{"compound": "sapphire (Al2O3)", "system": "nickel substituting for aluminum, M_tot = 0 μ_B at q = +1, M_tot = 1 μ_B at q = 0", "method": "DD-r2SCAN", "mass-weighted displacement ΔQ between charge states +1 and 0 [amu^½ Å]": 1.29, "maximum displacement of any atom between the q = +1 and q = 0 geometries [Å]": 0.16}